First-principles data

compound  system  theory  shortest Cl-Mo distance from the solute [Å]  Bader charge of the Cl solute [e]  Voronoi volume of the Cl solute [Å³]
Cl at the bcc-Mo Σ17 (530)[001] symmetric tilt grain boundary  most stable site, one solute atom per 0.87 nm²  r2SCAN meta-GGA  2.40  -0.84  16.4